Simulation summary

| crystal | system | theory | remark | segregation energy at the most stable site, relative to a substitutional site in bulk MoSi2 (negative = favorable segregation) [eV] |
|---|---|---|---|---|
| Ta substituting for Mo at the (112)[1-10] symmetric tilt grain boundary in C11b MoSi2 | one solute atom per 0.82 nm² | DFT (r2SCAN) | not checked against measurements | -0.75 |